DFT results

formula & case & functional & remark & result \\
\hline
Ag at the Σ5 (210)[001] symmetric tilt grain boundary in bcc Mo & one solute atom per 0.89 nm² & DFT-PBEsol & only its sign in r2SCAN was checked against measurements & Rice-Wang ΔW$_{sep}$ per solute, no solute migration to a better surface site after cleavage (< 0 embrittling) -0.41 eV \\
Ge segregated at the Σ5 (210)[001] symmetric tilt grain boundary in fcc Cu & 0.86 nm² per solute atom & DFT-r2SCAN & only its sign was checked against measurements & Rice-Wang ΔW$_{sep}$ per solute, no solute migration to a better surface site after cleavage (< 0 embrittling) -0.51 eV; change in work of separation per unit area (solute left in its as-cleaved position) -0.10 J/m^2 \\